First-principles data

Crystal	Symmetry	Functional	Result
CuAl2Cr3Se8	R3m, no. 160	r2SCAN	average volume of copper atoms by Bader partitioning 15.4 Å^3; average volume of aluminum atoms by Bader partitioning 6.1 Å^3; average volume of chromium atoms by Bader partitioning 10.7 Å^3; average volume of selenium atoms by Bader partitioning 28.7 Å^3
BaRh2GaP	I4mm	r2SCAN	bulk resistivity times mean free path along the axis where the product is largest 39.0 ×10⁻¹⁶ Ω m²
K3Pr3ZrS8	R-3m	r²SCAN+rVV10	n-type DOS effective mass 0.74 m₀; conduction band effective density of states N_c at 300 K 1.6e+19 per cm³; CB1–CB2 separation 0.30 eV; m_h* 0.99 m₀; density of states effective mass of holes 2.1 m₀; valence band effective density of states N_v at 300 K 7.5e+19 per cm³
ScNbPd2Sn2	Pmn21, no. 31	r2SCAN	V_zz(Sc) 0.99 ×10²¹ V/m²; η_Q(Sc) 0.38; Sc quadrupolar coupling magnitude 5.28 MHz; highest ν_NQR(Sc) 1.11 MHz; V_zz(Nb) -2.27 ×10²¹ V/m²; η_Q(Nb) 0.57
CsTlUCl6	P-31c, no. 163	r²SCAN+U	E_above_hull 42 meV per atom; density ρ 3.98 g/cm^3
Y2Al3Ge2	C2/m, no. 12	r2SCAN	intraband plasma frequency 4.35 eV; rms band velocity at the Fermi level 7.10 ×10⁵ m/s; bulk resistivity × electron mean free path 19.4 ×10⁻¹⁶ Ω m²; minimum plasma frequency 3.82 eV; ω_p,max 4.90 eV; ρλ along the most favorable axis 16.2 ×10⁻¹⁶ Ω m²
orthorhombic MoO3	-	r²SCAN+rVV10	hole eff. mass (c direction) 0.91 m₀; hole effective mass along the b axis 1.8 m₀; hole effective mass along a 16 m₀
C7H2BrCl2N	P21/c, no. 14	r²SCAN+rVV10	electron effective mass m_e* at 12° from the (001) normal 3.9 m₀; electron effective mass at 12° from the a axis 9.8 m₀; electron effective mass along b 37 m₀